{"compound": "Ni₈Pt₂Co", "space_group": "C2/m", "system": "-1% biaxial strain in the (010) plane", "method": "PBEsol+SOC", "net magnetic moment [μB per atom]": 0.66}
{"compound": "Na2IrF6", "space_group": "P-31m", "system": "+1% biaxial strain in the (0001) plane", "method": "mBEEF", "net magnetic moment [μB per atom]": 0.11}
{"compound": "C30H15IN9", "space_group": "P1", "system": "at 4 GPa", "method": "HSE06+D3(BJ)", "remark": "doubtful: a missing or small moment may come from starting with too little spin, or none", "net magnetic moment [μB per atom]": 0.00}
{"compound": "NiCo₃", "space_group": "P6̄m2", "system": "+1% biaxial strain in the (0001) plane", "method": "rSCAN", "net magnetic moment [μB per atom]": 1.48}
{"compound": "Sm₄SbSe₃", "space_group": "I4/mmm", "system": "-3% biaxial strain in the (001) plane", "method": "GGA-PBEsol", "net magnetic moment [μB per atom]": 2.86}
{"compound": "Hf3Zr2CrN6", "space_group": "P2/m", "system": "+2% uniaxial strain along [100]", "method": "GGA-PBEsol", "remark": "doubtful", "net magnetic moment [μB per atom]": 0.16}
{"compound": "TiTaCo3Ir", "space_group": "R3m", "method": "r2SCAN meta-GGA", "net magnetic moment [μB per atom]": 0.64}
{"compound": "Ni₇Co₂Mn₃", "space_group": "Pmmm", "system": "at 12 GPa", "method": "GGA-PBEsol", "net magnetic moment [μB per atom]": 1.02}